DFT results

LDA predicts that an AbA BcB CaC van der Waals homostructure of 3 WSe₂ layers (registry given bottom first, anions in caps, applied E_z = D/ε0 with z pointing up, frozen ions) (remark: not checked against measurements) has a clamped-ion out-of-plane polarizability per unit area over ε_0 (derivative of the potential step with respect to the field) of 16.87 Å. HSE06 on r²SCAN+rVV10 geometries predicts that a 4-monolayer-thick MoSe₂ film stacked AbA/BcB/AbA/BcB from bottom to top (registry given bottom first, anions in caps, applied E_z = D/ε0 with z pointing up, frozen ions) (remark: not checked against measurements) has a clamped-ion out-of-plane polarizability per unit area over ε_0 (derivative of the potential step with respect to the field) of 22.15 Å. LDA predicts that AbA BcB-stacked Janus bilayer MoSSe (Se-Mo-S/S-Mo-Se) (registry given bottom first, anions in caps, applied E_z = D/ε0 with z pointing up, frozen ions) (remark: not checked against measurements) has a clamped-ion out-of-plane polarizability per unit area over ε_0 (derivative of the potential step with respect to the field) of 10.83 Å. r²SCAN+rVV10 predicts that an H-type MoS₂/WS₂ heterobilayer with AbA/BaB stacking (bottom/top) (sites listed from the bottom up, capitals for anions, layers strained to match, external perpendicular electric field D/ε_0, positive pointing up, clamped ions) (remark: not checked against measurements) has a clamped-ion out-of-plane polarizability per unit area over ε_0 (derivative of the potential step with respect to the field) of 10.20 Å.